At the DFT (PBEsol) level, the band of the bend of OH bonded to Si (mixed with the Si-O stretch of OH bonded to Si; motion of the slab's own bonds; the highest in wavenumber of 3 such; one mode per cell) at the reacting site before the step O-H* + O-MoOCl3* → (O)2MoOCl2* + HCl (earlier: MoOCl4 binds at O-H and loses Cl as HCl) on amorphous SiO2 slab bearing 4.1 OH per square nanometer of surface (lateral cell size 1.5 nm²) (remark: not checked against measurements; one small patch, and a learned potential made the glass) shows an IR band intensity per simulation cell (electric field along the surface normal) of 27 km/mol.
According to rev-vdW-DF2, the band of the rock of SiH2 bonded to two Si (mixed with the wag of H bonded to two Si; motion of the slab's own bonds; one mode per cell) at the reacting site after the step Si2H6(g) → Si2H5* + H* (at the two atoms of one dimer (bare Si and bare Si)) on clean 2×1-reconstructed Si(001) surface (lateral cell size 2.4 nm²) (remark: not checked against measurements; the product may have lower forms) has an IR band intensity per simulation cell (electric field along the surface normal) of 2.1 km/mol.
At the rev-vdW-DF2 level, the band of the rock of CH2 bonded to two Mo and N (mixed with the twist of CH2 bonded to two Mo and N; one mode per cell) at the reacting site after the step NMe2* → MeN=CH2* + H* (earlier: NMe2 is adsorbed alone) on bare Mo(110) surface (lateral cell size 1.1 nm²) (remark: not checked against measurements; the product may have lower forms) shows an IR band intensity per simulation cell (electric field along the surface normal) of 1.1 km/mol.
At the DFT (PBEsol) level, the band of the antisymmetric C-H stretch of CH3 bonded to N (the 3rd highest in wavenumber of 3 such; one mode per cell) at the reacting site after the step SiMe3(NMe2) → SiMe3* + NMe2* on clean β-Si3N4(0001) surface (lateral cell size 1.5 nm²) (remark: not checked against measurements; the product may have lower forms; rough, from few k-points) shows an in-plane IR intensity per cell (x + y) of 100 km/mol.
According to r2SCAN+rVV10, the band of the bend of OH bonded to Ga (the lower in wavenumber of 2 such; one mode per cell) at the reacting site before the step O-H* + O-ZnEt* → (O)2Zn* + C2H6 (earlier: ZnEt2 binds at O-H and loses Et as C2H6) on amorphous InGaZnO4 slab bearing 6.9 OH per square nanometer of surface (lateral cell size 1.2 nm²) (remark: not checked against measurements; one small patch, and a learned potential made the glass) has an IR band intensity per simulation cell (electric field along the surface normal) of 19 km/mol.